DFT results

Task: estimate the ωB97M-V/SMD//B3LYP-D4 with no outer waters result for the aqueous equilibrium [AsO2(OH)2]⁻ + C2H5NO2 + H2O ⇌ [As(C2H4NO2)(OH)5]⁻ (ligand, in any protonation state: glycinate) (remark: not checked against measurements, and ωB97M-V/SMD's mean absolute error on binding constants is 8.1 log units).
Answer: base-10 logarithm of the equilibrium constant at 25 °C -8.5 and standard-state reaction Gibbs free energy (25 °C) 48.4 kJ mol⁻¹

Task: estimate the LC-ωPBE-D3(BJ)/SMD//B3LYP-D4 with no outer waters result for the aqueous equilibrium [TeO(OH)5]⁻ + C6H6O2 ⇌ [TeO(C6H4O2)(OH)3]⁻ + 2 H2O (ligand, in any protonation state: catecholate) (remark: not checked against measurements, and ωB97M-V/SMD's mean absolute error on binding constants is 8.1 log units).
Answer: base-10 logarithm of the equilibrium constant at 25 °C 5.4

Q: What does LC-ωPBE-D3(BJ)/SMD//B3LYP-D4 with no outer waters give for the aqueous-phase ligand exchange between [TaO(OH)3(H2O)2] and H4SiO4 yielding [Ta(H3SiO4)(OH)4(H2O)] + H2O (ligand, in any protonation state: silicate) (remark: not checked against measurements, and ωB97M-V/SMD's mean absolute error on binding constants is 8.1 log units)?
A: The base-10 logarithm of the equilibrium constant at 25 °C is 5.5.

Q: What does PBE0-D3(BJ)/SMD//B3LYP-D4 with 12 explicit outer waters give for the substitution step from [SiO(OH)3]⁻ to [Si(C6H4O2)(OH)3]⁻ in water (C6H6O2 consumed, H2O released) (ligand, in any protonation state: catecholate) (remark: not checked against measurements, and ωB97M-V/SMD's mean absolute error on binding constants is 1.8 log units)?
A: The base-10 logarithm of the equilibrium constant at 25 °C is -0.1.

Task: estimate the ωB97M-V/C-PCM//B3LYP-D4 with no outer waters and a literature proton hydration energy result for the aqueous equilibrium [TaO(OH)4(H2O)]⁻ + Cl⁻ + H⁺ ⇌ [TaOCl(OH)3(H2O)]⁻ + H2O (remark: not checked against measurements, and ωB97M-V/SMD's mean absolute error on binding constants is 8.1 log units).
Answer: base-10 logarithm of the equilibrium constant at 25 °C 7.1

Q: What does ωB97M-V/SMD//B3LYP-D4 with no outer waters give for the aqueous equilibrium [SbF3(OH)]⁻ + HF ⇌ [SbF4(H2O)]⁻ (remark: not checked against measurements, and ωB97M-V/SMD's mean absolute error on binding constants is 8.1 log units)?
A: The base-10 logarithm of the equilibrium constant at 25 °C is 3.4 and the standard-state reaction Gibbs free energy (25 °C) is -19.1 kJ mol⁻¹.

Task: estimate the ωB97M-V/SMD//B3LYP-D4 with no outer waters result for the aqueous-phase complexation reaction Zr(OH)4(H2O)2 + C2H5NO2 ⇌ Zr(C2H4NO2)(OH)3(H2O) + 2 H2O (ligand, in any protonation state: glycinate) (remark: not checked against measurements, and ωB97M-V/SMD's mean absolute error on binding constants is 8.1 log units).
Answer: base-10 logarithm of the equilibrium constant at 25 °C 6.9 and standard-state reaction Gibbs free energy (25 °C) -39.6 kJ mol⁻¹

Q: What does ωB97M-V/SMD//B3LYP-D4 with no outer waters give for the reaction of aqueous VO(OH)3 with C2H4O2 to form VO(C2H3O2)(OH)2(H2O) (ligand, in any protonation state: acetate) (remark: not checked against measurements, and ωB97M-V/SMD's mean absolute error on binding constants is 8.1 log units)?
A: The base-10 logarithm of the equilibrium constant at 25 °C is -3.7 and the standard-state reaction Gibbs free energy (25 °C) is 21.0 kJ mol⁻¹.

Task: estimate the DLPNO-CCSD(T)/CBS//B3LYP-D4 plus ωB97M-V/SMD solvation with no outer waters result for the aqueous equilibrium [TiO(H2O)5]²⁺ + HF ⇌ [TiF(OH)(H2O)4]²⁺ + H2O (remark: not checked against measurements, and ωB97M-V/SMD's mean absolute error on binding constants is 8.1 log units).
Answer: base-10 logarithm of the equilibrium constant at 25 °C -5.3

Q: What does ωB97M-V/SMD//B3LYP-D4 with 12 explicit outer waters plus a DLPNO-CCSD(T) correction found without them give for the aqueous equilibrium [Si(OH)4] + C2H5NO2 ⇌ [Si(C2H4NO2)(OH)3] + H2O (ligand, in any protonation state: acetohydroxamate) (remark: not checked against measurements, and ωB97M-V/SMD's mean absolute error on binding constants is 1.8 log units)?
A: The base-10 logarithm of the equilibrium constant at 25 °C is -1.6.

Task: estimate the r2SCAN-D4/SMD//B3LYP-D4 with 12 explicit outer waters result for the aqueous equilibrium [Sn(OH)6]²⁻ + H3PO4 ⇌ [Sn(HPO4)(OH)4(H2O)]²⁻ + H2O (ligand, in any protonation state: phosphate) (remark: not checked against measurements, and ωB97M-V/SMD's mean absolute error on binding constants is 1.8 log units).
Answer: base-10 logarithm of the equilibrium constant at 25 °C 8.6

Task: estimate the DLPNO-CCSD(T)/CBS//B3LYP-D4 plus ωB97M-V/SMD solvation with no outer waters result for the reaction of aqueous ReO3(OH)(H2O) with HF to form ReO3F(H2O)2 (remark: not checked against measurements, and ωB97M-V/SMD's mean absolute error on binding constants is 8.1 log units).
Answer: base-10 logarithm of the equilibrium constant at 25 °C 2.2

Task: estimate the ωB97M-V/SMD//B3LYP-D4 with 12 explicit outer waters plus a DLPNO-CCSD(T) correction found without them result for the substitution step from [WO3(OH)]⁻ to [WO3(H3SiO4)]⁻ in water (H4SiO4 consumed, H2O released) (ligand, in any protonation state: silicate) (remark: not checked against measurements, and ωB97M-V/SMD's mean absolute error on binding constants is 1.8 log units).
Answer: base-10 logarithm of the equilibrium constant at 25 °C 2.8

Q: What does ωB97M-V/SMD//B3LYP-D4 with 12 explicit outer waters give for the aqueous-phase ligand exchange between [As(OH)3] and C2H2O4 yielding [As(C2O4)(OH)(H2O)] + H2O (ligand, in any protonation state: oxalate) (remark: not checked against measurements, and ωB97M-V/SMD's mean absolute error on binding constants is 1.8 log units; a structure keeps a stray imaginary mode)?
A: The base-10 logarithm of the equilibrium constant at 25 °C is -3.1 and the standard-state reaction Gibbs free energy (25 °C) is 17.7 kJ mol⁻¹.

Q: What does r2SCAN-D4/SMD//B3LYP-D4 with 12 explicit outer waters give for the aqueous equilibrium [B(OH)3] + C6H6O2 ⇌ [B(C6H5O2)(OH)2] + H2O (ligand, in any protonation state: catecholate) (remark: not checked against measurements, and ωB97M-V/SMD's mean absolute error on binding constants is 1.8 log units)?
A: The base-10 logarithm of the equilibrium constant at 25 °C is -2.5.

Task: estimate the ωB97M-V/SMD//B3LYP-D4 with no outer waters result for the aqueous equilibrium [B(OH)4]⁻ + H4SiO4 ⇌ [B(H3SiO4)(OH)3]⁻ + H2O (ligand, in any protonation state: silicate) (remark: not checked against measurements, and ωB97M-V/SMD's mean absolute error on binding constants is 8.1 log units).
Answer: base-10 logarithm of the equilibrium constant at 25 °C 2.1 and standard-state reaction Gibbs free energy (25 °C) -12.1 kJ mol⁻¹